Calculated properties

gas-phase TS for protolytic formation of Hf(NH2)2I2 from Hf(NH2)I3 and NH3 with release of HI, singlet path by ωB97X-D3(BJ) => breaking hafnium–iodine bond distance 3.55 angstrom, bond order (Mayer) of the Hf–I bond undergoing cleavage 0.21, breaking hydrogen–nitrogen bond distance 1.81 angstrom, bond order (Mayer) of the H–N bond undergoing cleavage 0.11, length of the forming Hf–N bond 2.06 angstrom, Mayer's bond order for the nascent hafnium-nitrogen bond 1.01